Computed values

r2SCAN+rVV10 run on orthorhombic Sc-Au-Al compound ScAuAl2(041) slab (Cmcm) finished: electron work function = 4.10 eV